tetragonal K2CoF5 in P4/mmm was studied in DFT (r2SCAN), where its heat of formation equals -2.66 eV per atom.

orthorhombic Ta3MoCN3 in Imm2 was studied in r²SCAN+rVV10, where its heat of formation equals -1.09 eV per atom.

Within r²SCAN+rVV10, monoclinic Sr3CaMg2As4 in Cm is found to have a heat of formation of -1.29 eV per atom.

Within DFT (r2SCAN), Cs2SrPbSn3 in P21/m is found to have a heat of formation of -0.48 eV per atom.

trigonal Cr2WO6 in P-31c was studied in DFT-PBE, where its heat of formation equals -1.99 eV per atom.

monoclinic Tl2CuF4 in C2/m was studied in DFT (r2SCAN), where its heat of formation equals -1.90 eV per atom.

rhombohedral KErTe2 in R-3m was studied in DFT-PBE, where its heat of formation equals -1.39 eV per atom.

Within DFT (r2SCAN), monoclinic KIn(CN2)2 in C2/m is found to have a heat of formation of -0.26 eV per atom.

Within r²SCAN+rVV10, orthorhombic Cs3Ag3Bi2 in Cmcm is found to have a heat of formation of -0.31 eV per atom.

Within DFT (r2SCAN), tetragonal ScCoAl5 in P4/mmm is found to have a heat of formation of -0.48 eV per atom.

hexagonal Mg3CuAu2Al3 in P-62m was studied in DFT (r2SCAN), where its heat of formation equals -0.39 eV per atom.

Within HSEsol, antifluorite K2S is found to have a heat of formation of -1.17 eV per atom. Experiment gives K2S (Fm-3m) a formation enthalpy of -380.7 kJ/mol (298 K).

Within r²SCAN+U, MnV3O4 in R-3m is found to have a heat of formation of -2.08 eV per atom.

Within r²SCAN+U, Ba2CoSbO6 in Fm-3m (no spin) is found to have a heat of formation of -2.16 eV per atom.

Within r²SCAN+rVV10, trigonal FeZrCl6 in P-31c is found to have a heat of formation of -1.79 eV per atom.

Within r²SCAN+rVV10, orthorhombic Na2BeGe3 in Pmma is found to have a heat of formation of -0.09 eV per atom.

Within DFT (r2SCAN), Sr2ThHfO6 in P21/c is found to have a heat of formation of -3.62 eV per atom.

Within DFT-PBEsol, cubic Na5Mg12Al12 in I-43m is found to have a heat of formation of 0.00 eV per atom.

Within DFT (r2SCAN), trigonal NaLi2GdBi2 in P-3m1 is found to have a heat of formation of -0.77 eV per atom.

Within r²SCAN+rVV10, Li4TeO5 in I4/m is found to have a heat of formation of -1.93 eV per atom.

tetragonal NbMoF6 in P4/mmm was studied in r²SCAN+U, where its heat of formation equals -2.86 eV per atom.

orthorhombic KMn2F6 in Ima2 was studied in r²SCAN+U, where its heat of formation equals -2.92 eV per atom.

orthorhombic NiFeScO4 in Imma was studied in DFT-PBE, where its heat of formation equals -1.91 eV per atom.

triclinic PbYCl5 in P-1 was studied in r²SCAN+rVV10, where its heat of formation equals -2.17 eV per atom.